formula; case; theory; remark; energy of the crystal that it was cut from relative to the bulk wurtzite (P63mc) phase [meV per cation]
unsupported GaN(110) film (NaCl structure, Fm-3m, 5 cation layers); bare; r2SCAN on r2SCAN+rVV10 geometries; not checked against measurements; 929.5